Calculated properties

perovskite-phase CaTiO₃ with Na occupying 2 of the Ca sites and Ta occupying 2 of the Ti sites in 8 formula units, one quasi-random atomic arrangement, lattice vectors frozen at their stress-free values, symmetry P1, pseudo-cubic axes a, b, c from shortest to longest, one domain at 0 K; r²SCAN+rVV10 with PBEsol's Born charges and ε∞ (remark: this method missed its lab check; the perovskite cell's tilts and polarity may come from its cation order; the cell is polar, so this may be a frozen ferroelectric's response; its force constants are noisier than usual; r2SCAN+rVV10 overestimates undoped CaTiO3's permittivity); mean static relative permittivity 168; zero-frequency relative permittivity along a 171; static relative permittivity along the b axis 271; static dielectric constant along c 60.8